Computed values

Formula  System  Functional  Result  experiment
tungsten (W)  (311) surface plane, 6.7 Å thick  PBE  surface energy 3.83 J/m²  W (Im-3m): mean surface energy 3 J/m²
elemental silver (Ag)  (001) surface plane, 10.1 Å thick  r2SCAN  work function 4.14 eV  work function 4.64 eV (fcc, single crystal, (001) face)